optB88-vdW//rev-vdW-DF2 gives scission of surface-bound CH3C(O)2CC(CH)O into surface-bound CH3C(O)O and CHC(C)O on Ru(10-15) (remark: not checked against measurements) a surface reaction energy ΔE, each adsorbate in its own cell of -0.95 eV.

rev-vdW-DF2 predicts that the reaction MoI* + H* → Mo* + HI* on Mo(110) (remark: this method puts whole depositions too far uphill) has a surface reaction energy ΔE, each adsorbate in its own cell of 2.33 eV.